First-principles data

HSE06 on r2SCAN geometries predicts that an O atom (bonded to 2 In, 1 Ga and 1 Zn; 3.18 Å from the defect) at an O vacancy (charge 0; the missing O was bonded to 2 In and 1 Ga; nearest metals In at 1.7 Å, In at 1.8 Å, Ga at 2.4 Å, In at 3.0 Å and Ga at 3.4 Å) in amorphous In-Ga-Zn-O (In:Ga:Zn = 3:2:1) (remark: such values missed their lab check; a learned potential made the glass) has a NQCC C_Q for ¹⁷O of 1.27 MHz.

r2SCAN+rVV10//rev-vdW-DF2 gives solid Pb(C6H12NS2)2 (C6H12NS2 has SMILES CCN(C(=S)[S-])C(C)C) (molecular solid, C2/c, 2 f.u. per primitive cell) (remark: the same calculation in rev-vdW-DF2 missed its lab check on differences between like compounds) a static-lattice sublimation energy of 174.5 kJ/mol and a sublimation enthalpy at 298 K, estimated as the static lattice energy magnitude minus 2RT of 169.6 kJ/mol.

ωB97M-V//ωB97X-D3(BJ) predicts that the gas-phase dissociation AlH3(OMe2) → AlH2(OMe2) + H (remark: not checked against measurements) has a bond dissociation energy at 0 K of 3.83 eV.

r2SCAN+rVV10 gives BuNH2 adsorbed on Ru(0001), with a quarter layer of O in hcp hollows (2×2) (not dissociated, surface concentration 0.99E14 cm-2) (remark: not checked against measurements) an energy of adsorption, negative when adsorption is favorable of -1.97 eV.

transition-state theory on rev-vdW-DF2//r2SCAN+rVV10 gives tetrakis(dimethylamido)hafnium adsorbed on a full inhibitor layer of aniline (bound by aniline + OH* → C6H6N* + H2O; 4.3 per nm²) on amorphous InGaZnO$_{4}$ with 6.9 OH/nm² (lateral cell area: 1.16 nm²) (remark: not checked against measurements; one patch of a glass that a learned potential made; the slab has a lower form; with estimated vibrations) a log10 of the molecular desorption rate constant in s⁻¹ at 150 °C of 12.1.

transition-state theory on r2SCAN+rVV10 predicts that the reaction Cl* + H2 → H* + HCl on Cu(100), with half a layer of Cl in fourfold hollows (c(2×2)) (1.01 nm² cell, gas at 10 Pa) (remark: this method missed its lab check on barriers) has a lg(r$_{net}$ / s⁻¹) per site, competing pathways excluded, T = 150 °C of -13.0, a lg(r$_{net}$ / s⁻¹) per site, competing pathways excluded, T = 250 °C of -10.1, a lg(r$_{net}$ / s⁻¹) per site, competing pathways excluded, T = 350 °C of -8.1 and a lg(r$_{net}$ / s⁻¹) per site, competing pathways excluded, T = 450 °C of -6.6.

vdW-DF2 predicts that SiH2(NEt2)2 adsorbed on bare Ir(111) (coverage 0.63 per nm², reacted: split into SiC8H20N2 (on Ir) and 2 × H (on Ir), 2 Si-H bonds opened) (remark: the same calculation in r2SCAN+rVV10 missed its lab check; other products may be lower) has a reactive adsorption energy from the gas (negative if exothermic) of -2.25 eV.

RPBE ΔSCF on r2SCAN+rVV10 geometries gives a surface Ti atom (bonded to 5 N, and to F of the adsorbate; 0.1 Å below the adsorbate-free surface's top heavy atom; one of 2 alike) beside intact adsorbed hexafluorobutadiene on bare TiN(100) (coverage 0.86 per nm²) (remark: its lab check passed, but had no case like this; partly dissociated, with a bond stretched by over 18%; at best metastable, as a reacted form is lower) a titanium 2p3/2 core-electron binding energy shift (ΔCEBE) from the same level in the substrate of 0.26 eV.

GGA-PBEsol predicts that the Si$_\text{Fe}$ defect in bcc Fe in Im-3m (remark: the same calculation in RPBE missed its lab check) has a triply degenerate eigenvalue of the elastic dipole tensor (> 0 for dilatation of the crystal) of -0.5 eV.

GGA-PBEsol gives Y/Nb co-doped tetragonal HfO$_{2}$ (P42/nmc) with 6.25% Y and 6.25% Nb on the cation sites (coherent with the (001) plane of the polar phase at 0% biaxial strain, in its own most stable orientation, one SQS supercell (Hf$_{28}$Y$_{2}$Nb$_{2}$O$_{64}$)) (remark: not checked against measurements; the tetragonal cell is distorted, and is tetragonal only on average) an average high-frequency dielectric constant ε$_{∞}$ of 5.18.

TASK on r2SCAN geometries gives heavily Ge-doped 4H-SiC (P6_3mc) with 6.25% substitution on the Si sublattice (3.0×10²¹ cm⁻³) (neutral dopant in a periodic supercell, hexagonal site with 4 C neighbors, undoped r2SCAN lattice parameters, 3m site symmetry, without SOC) (remark: not checked against measurements; another form is close in energy, and other methods may prefer it) an impurity scattering potential for electrons (rms matrix element times cell volume) at q = 1.18 Å⁻¹ and 0.00 eV from the conduction band edge of 11 eV Å³.

transition-state theory on HSE06-D3(BJ)//r2SCAN+rVV10 predicts that the reaction Si-H* + Hf(NMe2)4 → Si-Hf(NMe2)3* + HNMe2 (Hf(NMe2)4 = tetrakis(dimethylamido)hafnium) at a full inhibitor layer of butylphosphonic acid (bound by BuPO3H2 + H* → PC4H10O3* + H2; 5.1 per nm²) on H-passivated Si(100)-2×1 with each dimer atom bonded to one H (supercell area 1.18 nm², p$_{gas}$ = 10 Pa) (remark: not checked against measurements; a surface atom is drawn up, over an unknown barrier; from a constrained structure, not a true saddle; its electronic state is in doubt; other bonds change too; with estimated vibrations) has a log10(k/s⁻¹) from the adsorbed state at 250 °C of -55.6.

HSE06 hybrid DFT predicts that interstitial Na in α-Al2O3 in R-3c (charge +1) has a d(Na–O) for the 6 closest O atoms of 2.03 Å, a Na–O stretching force constant for the 6 nearest O neighbors of 7.3 eV/Å², a d(Na–Al) for the 2 closest Al atoms of 2.21 Å and a Na–Al stretching force constant for the 2 nearest Al neighbors of 7.6 eV/Å².

transition-state theory with Eckart tunneling on PBE0-D3(BJ)//ωB97X-D3(BJ) gives the gas-phase protolysis Ir(MeCp)(cod) + HCOOH → Ir(HCOO)(cod) + MeCpH (MeCpH: 1-methylcyclopentadiene, cod: 1,5-cyclooctadiene) (remark: the same calculation in ωB97M-V missed its lab check on rates; part of the path wasn't followed, so the barrier may be higher) a log₁₀ of the rate coefficient in cm³ molecule⁻¹ s⁻¹ at 100 °C in the high-pressure limit of -29.3, a log₁₀ of the rate coefficient in cm³ molecule⁻¹ s⁻¹ at 200 °C in the high-pressure limit of -26.3, a log₁₀ of the rate coefficient in cm³ molecule⁻¹ s⁻¹ at 300 °C in the high-pressure limit of -24.4 and a log₁₀ of the rate coefficient in cm³ molecule⁻¹ s⁻¹ at 400 °C in the high-pressure limit of -23.0.

r2SCAN+rVV10 predicts that rutile TiO2 with 2 Ce for Ti in 8 formula units (one quasi-random cell, stress-free, space group P1, the ideal rutile cell's axes a ≤ b) (remark: not checked against measurements; the rutile cell is partly reconstructed; undoped rutile TiO2 comes out much too soft; includes local shifts around the defects) has a mean Ti polar displacement ⟨u$_{a}$⟩ of 0.067 Å, a mean Ti polar displacement ⟨u$_{b}$⟩ of 0.053 Å and an average polar shift of Ti in the c direction of 0.026 Å.

ωB97M-V/SMD//B3LYP-D4 predicts that the rupture of the silicon–oxygen bond of Si(OH)$_{3}$–OB(OH)$_{2}$, a molecular model of borosilicate glass, through H$_{3}$O⁺-mediated acid hydrolysis in water (3 extra explicit H2O, [etchant] = 1 M, associative pathway) (remark: this method missed its lab check; probably too high, as the hydronium must stay beside the bond) has an E$_{elec}$(RC) rel. to isolated reactants of -40.6 kJ/mol, a ΔE$_{el}$(separated reactants → TS1, Si–O formation + H transfer) of 15.2 kJ/mol, an E$_{el}$(adduct intermediate) − E$_{el}$(separated reactants) of 6.5 kJ/mol, a ΔE(TS2, Si–O cleavage + H transfer) vs. separated reactants of 9.9 kJ/mol and a product complex (PC) electronic energy relative to infinitely separated reactants of -37.3 kJ/mol.